First-principles data

According to optB88-vdW on rev-vdW-DF2 geometries, an ordered monolayer of the alkyne C14H26 (R-C≡CH → RCC* + ½ H2, R = dodecyl) on bare Mo(110) surface (Γ = 4.77 molecules nm⁻², 1/cell) (remark: not checked against measurements; noisy by about 0.05 eV) has a work function of the uncoated surface of 4.85 eV.

At the optB88-vdW on rev-vdW-DF2 geometries level, an ordered monolayer of the thiol C11H24S (R-SH → RS* + ½ H2, R = undecyl) on bare Cu(111) surface (Γ = 3.64 molecules nm⁻², 1/cell) (remark: not checked against measurements; noisy by about 0.05 eV) shows a work function of the uncoated surface of 5.08 eV.